Al₂CoRh₂MnTi₂ (P4̄m2) / PET-OMat-S (machine-learned potential) / stiffness matrix element C44: 96.49 GPa / ν (Hill average): 0.283 / polycrystalline P-wave velocity: 6.435 km s⁻¹ / aggregate shear-wave velocity VS: 3.540 km s⁻¹ / Debye characteristic temperature from elastic data: 494.6 K